Simulation summary

Q: What does HSE06 on r2SCAN geometries give for an O atom (bonded to 2 In, 1 Ga and 1 Zn; 3.15 Å from the defect) at an O vacancy (charge +2; the missing O was bonded to 2 In and 2 Zn; nearest metals In at 2.0 Å, Zn at 2.4 Å, In at 2.7 Å, Zn at 2.8 Å and In at 3.4 Å) in amorphous oxide with a metal composition of In:Ga:Zn = 4:1:1 (remark: such values missed their lab check; a learned potential made the glass; includes a lasting rearrangement of the glass)?
A: The quadrupole coupling C_Q of ¹⁷O is -1.17 MHz.

Task: estimate the HSE06 on r2SCAN geometries result for an O atom (bonded to 4 Zn; 3.00 Å from the defect) at an O vacancy (charge +2; the missing O was bonded to 4 Zn; nearest metals Zn at 2.0 Å, Zn at 2.4 Å, Zn at 2.4 Å, Zn at 2.5 Å and Zn at 3.2 Å) in amorphous In-Zn mixed oxide with a molar In-to-Zn ratio of 1:5 (remark: such values missed their lab check; a learned potential made the glass; includes a lasting rearrangement of the glass; the sign means little, as η is near 1).
Answer: quadrupole coupling C_Q of ¹⁷O 2.32 MHz

Q: What does HSE06 on r2SCAN geometries give for an O atom (bonded to 4 Zn; 2.90 Å from the defect) at interstitial H (charge -1; as H on metal; nearest metals Zn at 1.7 Å, In at 1.9 Å, Zn at 2.4 Å, In at 3.1 Å and Ga at 3.5 Å) in a-InGaZnO₄ (remark: such values missed their lab check; a learned potential made the glass; usually not the lowest form at this charge)?
A: The quadrupole coupling C_Q of ¹⁷O is 2.82 MHz.

Task: estimate the LAK on r2SCAN geometries result for an O atom (bonded to 3 In and 1 Ga; 3.62 Å from the defect) at interstitial H (charge +1; as a hydroxyl; nearest metals Ga at 2.4 Å, In at 2.6 Å, In at 2.7 Å, In at 2.8 Å and In at 3.1 Å) in amorphous oxide with a metal composition of In:Ga:Zn = 2:1:3 (remark: such values missed their lab check; a learned potential made the glass).
Answer: quadrupole coupling C_Q of ¹⁷O -2.78 MHz

Task: estimate the LAK on r2SCAN geometries result for an O atom (bonded to 3 In at 2.11 to 2.15 Å) in amorphous oxide with a metal composition of In:Ga:Zn = 3:1:2 (pristine, quenched model 4) (remark: such values missed their lab check; a learned potential made the glass).
Answer: quadrupole coupling C_Q of ¹⁷O 4.76 MHz

Task: estimate the DFT-r2SCAN result for an O atom (bonded to 3 In and 1 Zn; to 2 In and 1 Zn without the defect; 3.43 Å from the defect) at an O vacancy (charge 0; the missing O was bonded to 4 In; nearest metals In at 1.8 Å, In at 2.2 Å, In at 2.3 Å, In at 2.5 Å and In at 3.7 Å) in amorphous In-Ga-Zn oxide (In:Ga:Zn = 5:1:3) (remark: such values missed their lab check; a learned potential made the glass).
Answer: quadrupole coupling C_Q of ¹⁷O 2.46 MHz and field-gradient asymmetry η 0.69

Task: estimate the DFT-r2SCAN result for an O atom (bonded to 4 Zn; 2.72 Å from the defect) at interstitial H (charge -1; as H on metal; nearest metals Zn at 1.7 Å, Zn at 1.7 Å, Zn at 1.8 Å, Zn at 2.8 Å and In at 3.2 Å) in amorphous In-Zn oxide (In:Zn = 1:2) (remark: such values missed their lab check; a learned potential made the glass; it may ionize in a larger cell; usually not the lowest form at this charge).
Answer: quadrupole coupling C_Q of ¹⁷O 1.95 MHz and field-gradient asymmetry η 0.83

Task: estimate the DFT-r2SCAN result for an O atom (bonded to 1 In and 2 Ga at 1.86 to 2.15 Å) in amorphous oxide with a metal composition of In:Ga:Zn = 1:3:2 (pristine, quenched model 1) (remark: such values missed their lab check; a learned potential made the glass).
Answer: quadrupole coupling C_Q of ¹⁷O 5.79 MHz and field-gradient asymmetry η 0.40